DFT results

InGaZnO4 (amorphous, quench rate = 3 K/ps), Ga atom (bonded to 4 O; 3.47 Å from the defect) at an O vacancy holding one H (charge +1; as H on metal; the missing O was bonded to 3 In; nearest metals In at 1.9 Å, In at 2.2 Å, In at 2.3 Å, Ga at 2.9 Å and Ga at 3.5 Å) / LAK on r²SCAN geometries (remark: such values missed their lab check; a learned potential made the glass) / ⁷¹Ga C_Q 11.0 MHz